{"compound": "low-density non-crystalline InGaZnO4 (mass density 5.53 g/cm³)", "system": "O atom (bonded to 3 In and 1 Zn; 3.86 Å from the defect) at interstitial H (charge +1; as a hydroxyl; nearest metals Zn at 2.4 Å, Ga at 2.5 Å, Ga at 2.5 Å, In at 2.6 Å and In at 3.0 Å)", "method": "r2SCAN meta-GGA", "remark": "not checked against measurements; a learned potential made the glass; without the cell's charged background, about 0.2 eV higher per unit of positive charge; with the core hole its sign may differ", "initial-state O 1s binding-energy shift (relative to its element's mean in the defect-free film) [eV]": 0.09, "initial-state O 1s binding-energy shift (relative to the same atom without the defect) [eV]": 0.04}